formula  symmetry  system  functional  remark  result
rhombohedral Al6C3N2  R-3m  H on the C site (4-fold site), site fraction 1/9  vdW-DF  doubtful: it includes the strain energy of another functional's geometry  substitution energy E_sub 2.41 eV
tetragonal Ag3Au12Zn  P4/mmm  neutral vacancy on the Au sublattice (site 1 of 5), 32-atom supercell  DFT-PBEsol  -  D(E) averaged from about 0.4 eV below to about 0.4 eV above EF 0.294 states/eV per atom
orthorhombic Al2Ti(010)  Pmmn  7.5 Å thick film  DFT-PBEsol  -  surface energy σ 1.66 J m-2
Rb2PdPtO4  Amm2  (010) surface, 4.9 Å film  DFT-r2SCAN  -  surface energy σ 0.18 J m-2
beta-InSe  -  two-dimensional crystal, 1-layer slab  r2SCAN+rVV10  -  electron effective mass m* 0.20 m_e
langasite-type Mn3O14P2Pb3Te  -  neutral vacancy on the Pb sublattice, 46-atom supercell  DFT-HSE06  not the ground state  mean outward relaxation of the nearest neighbours around the defect 0.137 Å; largest displacement magnitude among host-lattice atoms 0.874 Å
Y2Ru3CoSi4  P-4m2  Ir substituting for Co, 1 in 4  BEEF-vdW  -  substitution energy E_sub -0.97 eV
cubic CoH6LaSr(110)  F-43m  5.1 Å thick film  PBEsol+SOC  -  work function Φ 2.75 eV
rhombohedral BiO3Y(0001)  R-3  9.8 Å thick film  WC  -  electron affinity χ 3.91 eV
tetragonal CaNiO3(100)  I4/mcm  5.0 Å thick film  vdW-DF2  -  D(E) averaged from about 0.2 eV below to about 0.2 eV above EF 0.776 states/eV per atom; highest spin moment of any atom 0.001 μB
orthorhombic ordered Nb3Se1.5S0.5  Amm2  -  rev-vdW-DF2  -  heat of formation -0.68 eV atom⁻¹
RuIr4  R-3m  (10-11) surface, 4.7 Å film  DFT-PBEsol  -  work function Φ 5.44 eV
CuTeY2  -  film, in (010) orientation,, ~11 Å thick, indexed on the ordered crystal's axes, outermost Te replaced by Se  WC  -  D(E) averaged from about 0.2 eV below to about 0.2 eV above EF 0.727 states/eV per atom
tetragonal Ag4Lu(101)  I4/m  10.5 Å thick film  DFT-r2SCAN  -  work function Φ 4.23 eV
tetragonal AuBi5Ca8  I-4  neutral Bi on the Ca site (site 2 of 2), 28-atom supercell, elemental reference states  DFT-HSE06  doubtful: it includes the strain energy of another functional's geometry  defect formation enthalpy ΔHf 2.23 eV
monoclinic AsGaInN(010)  Cm  7.4 Å thick film  DFT-HSE06  -  electron affinity χ 4.28 eV
monoclinic Ga3Ni4Sc4Si  P2/m  -  DFT-PBEsol  -  heat of formation -0.69 eV atom⁻¹
SrCF  C2/m  -  r2SCAN+rVV10  -  electron effective mass m* 0.85 m_e
tetragonal Ni2V3  I4/mmm  -  rMS-RPBEl  -  D(E) averaged from about 0.2 eV below to about 0.2 eV above EF 0.895 states/eV per atom
trigonal Bi2Ge2Se5  P-3m1  two-dimensional crystal, 1-layer slab  DFT-HSE06  -  electron affinity χ 4.77 eV
epsilon-OTi  -  Co on the Ti site (6-fold site), site fraction 1/18  DFT-r2SCAN  -  substitution energy E_sub 3.98 eV
monoclinic ordered In1.5Al0.5NAs  Pm  neutral As on the In site (site 2 of 6), 32-atom supercell, elemental reference states  GAM  doubtful: it includes the strain energy of another functional's geometry  defect formation enthalpy ΔHf 0.30 eV
tetragonal CuIrO4  I4_1md  neutral vacancy on the O sublattice (next to 1 Cu and 2 Ir), 24-atom supercell, elemental reference states  DFT-PBEsol  -  defect formation enthalpy ΔHf 2.95 eV
tetragonal FeGeMn2  P4/mmm  vanadium on the Mn site, site fraction 1/16  DFT-PBEsol  doubtful  substitution energy E_sub -0.32 eV